Simulation summary

When a single Cu adatom on Cu(110) under 1.5% of biaxial compression is calculated with r²SCAN+rVV10, the nearest-neighbour distance to Cu at the saddle point for the most facile hop is 2.29 Å, the z<sub>TS</sub> − z<sub>top</sub>(clean) for the lowest-barrier hop is 1.09 Å, the Bader partial charge at the lowest-barrier hop's transition state is 0.01 e and the magnitude of the adatom's Hirshfeld spin moment at the transition state of the lowest-barrier hop is 0.00 μ_B.